{"formula": "reaction AlH3(N(CH3)3)* → AlH2(N(CH3)3)* + H* on Ir(111) precovered with 2.5 Me-amd per nm²", "case": "1.61 nm² cell, Me-amd: N,N'-dimethylacetamidinate", "xc": "rev-vdW-DF2", "remark": "this method missed its lab check on clean surfaces' barriers", "transition-state level on the energy profile, with the gas-phase reactant as zero [eV]": -3.12}
{"formula": "the reaction N2H4* → NH2NH* + H* on Ru(10-15) precovered with 0.6 cymene per nm²", "case": "1.69 nm² cell, cymene: p-cymene", "xc": "r²SCAN+rVV10//rev-vdW-DF2", "remark": "the same calculation in rev-vdW-DF2 missed its lab check on clean surfaces' barriers; the search may have missed a lower arrangement of the layer; any barrier to entering the layer is left out", "transition-state level on the energy profile, with the gas-phase reactant as zero [eV]": -1.38}
{"formula": "dissociation of adsorbed MoO2F2 into adsorbed MoO2F and F on CO-precovered Mo(110) (10.7 CO per nm²)", "case": "supercell area of 1.12 nm²", "xc": "RPBE//rev-vdW-DF2", "remark": "the barrier may be too high, as the path starts above the reactants' lowest state; the layer rearranges into a higher form than its reference, and a lower one may exist; any barrier to entering the layer is left out", "transition-state level on the energy profile, with the gas-phase reactant as zero [eV]": 1.83}
{"formula": "TaI5* → TaI4* + I* on Ta-precovered, Si-terminated TaSi2(10-12) (17.7 Ta/nm²)", "case": "supercell area of 1.53 nm²", "xc": "r²SCAN+rVV10//rev-vdW-DF2", "remark": "the same calculation in rev-vdW-DF2 missed its lab check on clean surfaces' barriers; the layer has a lower arrangement that the search missed; the surface itself rearranges; only an estimate, as no saddle converged; a reactant or product has no intact minimum", "transition-state level on the energy profile, with the gas-phase reactant as zero [eV]": -8.86}
{"formula": "reaction Ni(CH2CHCH2)(Cp)* → Ni(CH2CHCH2)* + (Cp)* on Ni-terminated δ-Ni2Si(100) (axes b < a < c) precovered with 7.6 H per nm²", "case": "supercell area of 1.05 nm²", "xc": "rev-vdW-DF2", "remark": "this method missed its lab check on clean surfaces' barriers; the layer rearranges into a higher form than its reference, and a lower one may exist", "transition-state level on the energy profile, with the gas-phase reactant as zero [eV]": -1.81}
{"formula": "the reaction AlH(CH3)2* → Al(CH3)2* + H* on Al-terminated θ-CuAl2(001) precovered with 6.8 I per nm²", "case": "1.46 nm² cell", "xc": "r²SCAN+rVV10//rev-vdW-DF2", "remark": "the same calculation in rev-vdW-DF2 missed its lab check on clean surfaces' barriers; the surface itself rearranges; the layer rearranges into a higher form than its reference, and a lower one may exist; any barrier to entering the layer is left out", "transition-state level on the energy profile, with the gas-phase reactant as zero [eV]": -0.30}
{"formula": "the reaction SiH2Cl2* → SiHCl2* + H* on Si-terminated C54-TiSi2(111) precovered with 5.9 I per nm²", "case": "1.36 nm² cell", "xc": "RPBE//rev-vdW-DF2", "remark": "the layer has a lower arrangement that the search missed; the surface itself rearranges; counts from the reactant's rearranged layer; the top may be too high, as its layer is in a higher form than the reactant's", "transition-state level on the energy profile, with the gas-phase reactant as zero [eV]": 1.80}
{"formula": "reaction NiCp2* → Ni(cyclo[CCHCHCHCH])(Cp)* + H* on Ni/Si-terminated NiSi(111) precovered with 7.8 Ni per nm²", "case": "supercell area of 1.54 nm²", "xc": "r²SCAN+rVV10//rev-vdW-DF2", "remark": "the same calculation in rev-vdW-DF2 missed its lab check on clean surfaces' barriers; the barrier may be far too high, as the path may not begin at the reactant's lowest pose", "transition-state level on the energy profile, with the gas-phase reactant as zero [eV]": -1.98}
{"formula": "decomposition of SiHCl3* to SiHCl2* + Cl* over silicon-terminated tetragonal MoSi2(112) with preadsorbed iodine (5.6 atoms/nm²)", "case": "supercell area of 1.24 nm²", "xc": "rev-vdW-DF2", "remark": "this method missed its lab check on clean surfaces' barriers; the barrier may be too high, as the path starts above the reactants' lowest state; the surface itself rearranges; the layer rearranges into a higher form than its reference, and a lower one may exist; the search may have missed a lower arrangement of the layer", "transition-state level on the energy profile, with the gas-phase reactant as zero [eV]": 1.38}
{"formula": "decomposition of AlCl3* to AlCl2* + Cl* over Al/Co-terminated CoAl(110) in the presence of coadsorbed CO (6.6 nm⁻²)", "case": "supercell area of 0.91 nm²", "xc": "rev-vdW-DF2", "remark": "this method missed its lab check on clean surfaces' barriers; the saddle has no imaginary mode on a rigid slab; the layer rearranges into a higher form than its reference, and a lower one may exist", "transition-state level on the energy profile, with the gas-phase reactant as zero [eV]": -0.23, "change in transition-state energy from the clean surface, with both energies relative to the gas [eV]": 1.37}
{"formula": "reaction Ni(acac)2* → Ni(acac)* + acac* on Al/Ni-terminated NiAl(110) precovered with 3.0 C2H5 per nm²", "case": "1.64 nm² cell, acac: acetylacetonate", "xc": "RPBE//rev-vdW-DF2", "remark": "the path may rise further; only an estimate, as no saddle converged", "transition-state level on the energy profile, with the gas-phase reactant as zero [eV]": 1.18}
{"formula": "the reaction Ni(CH2CHCH2)(Cp)* → Ni(cyclo[CCHCHCHCH])(CH2CHCH2)* + H* on Si-terminated NiSi2(111) precovered with 5.2 CH3 per nm²", "case": "1.15 nm² cell", "xc": "RPBE//rev-vdW-DF2", "remark": "only an estimate, as no saddle converged", "transition-state level on the energy profile, with the gas-phase reactant as zero [eV]": 2.36, "change in transition-state energy from the clean surface, with both energies relative to the gas [eV]": 1.63}
{"formula": "dissociation of adsorbed Rh(CH2CHCH2)3 into adsorbed Rh(CH2CHCH2)2(CH2CHCH) and H on CH2CHCH2-precovered Rh(111) (1.9 CH2CHCH2 per nm²)", "case": "supercell area of 1.57 nm²", "xc": "RPBE//rev-vdW-DF2", "remark": "the barrier may be far too high, as the path may not begin at the reactant's lowest pose; any barrier to entering the layer is left out", "transition-state level on the energy profile, with the gas-phase reactant as zero [eV]": 1.43}
{"formula": "the reaction SiHCl3* → SiHCl2* + Cl* on Si-terminated NbSi2(10-12) precovered with 7.8 CH3 per nm²", "case": "1.53 nm² cell", "xc": "RPBE//rev-vdW-DF2", "remark": "the barrier may be too high, as the path starts above the reactants' lowest state; the surface itself rearranges; the layer rearranges into a higher form than its reference, and a lower one may exist; may include a further rebuilding of the surface; the barrier may be too low, as DFT didn't follow the whole path", "transition-state level on the energy profile, with the gas-phase reactant as zero [eV]": 3.15}
{"formula": "Cl transfer from AlCpCl2* to the surface, AlCpCl2* → AlCpCl* + Cl*, on RuAl(110), Al/Ru-terminated", "xc": "optB88-vdW//rev-vdW-DF2", "remark": "the same calculation in rev-vdW-DF2 missed its lab check; the top lies below the separated reactants or products", "transition-state level on the energy profile, with the gas-phase reactant as zero [eV]": -3.03}
{"formula": "dissociation of adsorbed Al(CH3)2Cl into adsorbed Al(CH3)Cl and CH3 on Al-terminated Al3Ta(110) with 5.7 preadsorbed I atoms per nm²", "case": "supercell area of 1.4 nm²", "xc": "rev-vdW-DF2", "remark": "this method missed its lab check on clean surfaces' barriers; the surface itself rearranges; the saddle is mainly another motion than the bond's breaking", "transition-state level on the energy profile, with the gas-phase reactant as zero [eV]": -0.66}